Calculated properties

When the band of the O-H stretch of OH bonded to Hf (the highest in wavenumber of 3 such; one mode per cell) at the reacting site before the step Hf-O-H* + TiCl4 → Hf-O-TiCl3* + HCl (earlier: HfCl4 binds at O-H and loses Cl as HCl, then H2O replaces the grafted group's Cl with OH, releasing HCl (three times)) on Q³ α-cristobalite SiO2(101) surface (4.9 SiOH nm⁻²) (1.6 nm² supercell) is calculated with r²SCAN+rVV10 (remark: not checked against measurements), the surface-normal component of the infrared intensity per cell is 100 km/mol.
When Se on O's site in monoclinic HfO2 (P21/c) (charge +1, spin 1/2, on the O site with 3 Hf at a mean 2.08 Å, about C1 symmetry, nucleus: Hf with 6 O at 2.04 to 2.27 Å and 1 Se at 2.52 Å, 2.52 Å from the atom with the most spin) is calculated with DD-PBE0 on HSE06 geometries (remark: this charge is never the stable one), the Voronoi spin population of the atom is 0.029 electrons.